{"compound": "monoclinic SiAs", "space_group": "C2/m", "method": "PET-OMat-S+D3(BJ) (machine-learned potential)", "lowest q = 0 optical phonon frequency ν_opt (minus sign if imaginary) [cm⁻¹]": 61.61}
{"compound": "TiGeO4", "space_group": "I4_1/a", "method": "PBEsol+SOC", "lowest q = 0 optical phonon frequency ν_opt (minus sign if imaginary) [cm⁻¹]": 120.5}
{"compound": "PbS2", "space_group": "Pnnm", "method": "PBEsol", "lowest q = 0 optical phonon frequency ν_opt (minus sign if imaginary) [cm⁻¹]": -48.09}
{"compound": "CaSc2O4", "space_group": "P2_1/m", "method": "PBEsol", "lowest q = 0 optical phonon frequency ν_opt (minus sign if imaginary) [cm⁻¹]": 93.06, "mean clamped-ion dielectric constant": 4.215, "n_avg (long-wavelength limit, mean over directions)": 2.053}
{"compound": "ordered Hf0.5Zr0.5PtGa2", "space_group": "Amm2", "method": "PBEsol", "lowest q = 0 optical phonon frequency ν_opt (minus sign if imaginary) [cm⁻¹]": 77.10}
{"compound": "Nb6Ga2C", "space_group": "P4/mmm", "method": "r²SCAN", "lowest q = 0 optical phonon frequency ν_opt (minus sign if imaginary) [cm⁻¹]": 130.6}
{"compound": "Pt2B", "space_group": "P6_3/mmc", "system": "under +1.12% shear between [0001] and [11-20]", "method": "PET-OMat-S (machine-learned potential)", "lowest q = 0 optical phonon frequency ν_opt (minus sign if imaginary) [cm⁻¹]": 19.53}
{"compound": "In4NPAs2", "space_group": "P-42m", "method": "r²SCAN", "lowest q = 0 optical phonon frequency ν_opt (minus sign if imaginary) [cm⁻¹]": 62.33}
{"compound": "PbPtWO6", "space_group": "P312", "method": "PET-OMAD-S (machine-learned potential)", "lowest q = 0 optical phonon frequency ν_opt (minus sign if imaginary) [cm⁻¹]": 52.27}
{"compound": "YScPd2", "space_group": "Fm-3m", "method": "vdW-DF3-opt2", "lowest q = 0 optical phonon frequency ν_opt (minus sign if imaginary) [cm⁻¹]": 75.94}
{"compound": "Ti6Zn2C", "space_group": "P-62m", "method": "HSE06", "lowest q = 0 optical phonon frequency ν_opt (minus sign if imaginary) [cm⁻¹]": 85.61}
{"compound": "ZrTi2SSe5", "space_group": "P3m1", "method": "r2SCAN+D3(BJ)", "lowest q = 0 optical phonon frequency ν_opt (minus sign if imaginary) [cm⁻¹]": 24.00}